Calculated properties

r2SCAN meta-GGA run on TiMoAl6 (Cmme), under 8 GPa finished: density of states within about 0.4 eV of the Fermi level = 0.240 states/eV per atom
HSE06 hybrid DFT run on ordered Hf0.5Zr0.5SSe (Cm) finished: calculated band gap = 1.36 eV
r2SCAN+D3(BJ) run on C6N4 (Pm-3m) (remark: doubtful: two programs disagree under rVV10) finished: energy relative to the P21/c structure = -271.8 meV/atom
DFT-LDA run on Fe4CoTl5 (P4/mmm) finished: formation energy = 0.65 eV per atom